Simulation summary

2×2 In adatom structure of clean InN(0001), neutral B atom on In's site, surface supercell of 1.30 nm² by r²SCAN+rVV10 => Bader charge of the B atom (in the top atomic layer (a threefold site)) 2.23 e, Bader atomic charge of B in the fifth atomic layer from the surface 2.17 e
ordered In₀.₅Al₀.₅P (P4̄m2), boron-on-phosphorus substitution (BP) by DFT-r2SCAN (remark: this charge state isn't settled) => Bader charge on B for defect charge state q = 0 -1.61 e